| formula | symmetry | case | method | remark | result |
|---|---|---|---|---|---|
| borophosphosilicate glass with a 3:2:14 molar ratio of boron to phosphorus to silicon (model composition Si₂₈B₆P₄O₇₅) | - | reaction B-O + H2O → B-OH + H-O of one molecule with one B-O bond, attack on B in one BO3 unit, breaking a representative 1.35 Å bond to the O that bridges 1 B and 1 Si at 142° | r²SCAN+rVV10 | this method missed its lab check on reaction energies; the glass is a bond-switching model | ΔG_rxn (25 °C, each gas at 1 bar) 0.30 eV; ΔG_rxn (400 °C, each gas at 1 bar) 0.89 eV; ΔG_rxn (900 °C, each gas at 1 bar) 1.63 eV |
| Au | Fm3̄m, No. 225 | isolated 0.73 nm thick (110) slab, 5 ML, T = 300 K, I ∥ [11̄0], atomic-sphere projection | r²SCAN | - | layer-resolved ballistic conductance fraction (layer 1 from the top) 20.0 %; layer-resolved ballistic conductance fraction (layer 2 from the top) 20.3 %; layer-resolved ballistic conductance fraction (layer 3 from the top) 19.4 % |